Calculated properties

We ran PBEsol+DMFT on CoGeNi<sub>2</sub> (P4/mmm, no. 123) (in the CoNi<sub>2</sub>Sn lattice) and found that its max. long-lived d moment (PM state) is 0.898 μB, its largest instantaneous d-electron local moment is 1.596 μB and its quasiparticle mass enhancement factor m*/m<sub>b</sub> is 2.358.

When Bi<sub>3</sub>Ga<sub>4</sub>P (P-43m, no. 215) is calculated with LDA, the formation energy from the elements is -0.02 eV atom⁻¹.

We ran LDA on scheelite-type F<sub>4</sub>SrZn (biaxially strained by +1.5% in the (100) plane) and found that its computed energy band gap is 4.97 eV.

We ran r2SCAN on Co<sub>4</sub>Cu<sub>3</sub>Fe (Pmmm, no. 47) (+3% biaxial (100) strain at constant perpendicular cell length) and found that its net magnetization is 1.32 μB/atom.

When Ti3TaCo4 (P4/mmm) is calculated with SevenNet-l3i5 (machine-learned potential), the lowest ω<sub>opt</sub>(Γ) (< 0 if imaginary) is -25.54 cm⁻¹.

When InSe (I4/mmm, no. 139) (biaxially strained by -3% in the (110) plane) is calculated with HSE06 (remark: doubtful), the computed minimum direct band gap is 1.694 eV. Measurements on unstrained InSe (rhombohedral, R3m) find a smallest direct gap of 1.35 eV.

We ran LDA on chalcopyrite AgGaS2 (I-42d) and found that its computed energy band gap is 0.82 eV. Experimentally, AgGaS2 (I-42d) has a band gap of 2.7 eV (chalcopyrite, 298 K).

We ran PBEsol on CdMnSSe (Pmm2, no. 25) ((110)-layered antiferromagnetic order) and found that its crystallographic density D<sub>x</sub> is 4.891 g/cc and its mean nearest-neighbor separation is 2.457 Å.